First-principles data

Formula; Space group; Method; Remark; Result; experiment
Th₂N; R3̄m; r2SCAN; the magnetic order is undecided; "largest atomic moment 0.08 μB; magnetisation 0.12 T; size of the spin polarisation at Fermi level 20 %"; -
Sr₂FeScO₅; Pmc2₁; r2SCAN+U; -; density 4.53 g/cm³; -
Ga₂AlS₄; P3̄m1; HSE06; -; theoretical band gap 2.36 eV; -
Zn2SiO4; I-42d; DD-r2SCANH with spin-orbit coupling; -; theoretical band gap 6.43 eV; Zn2SiO4 (willemite, R-3): band gap 5.4 eV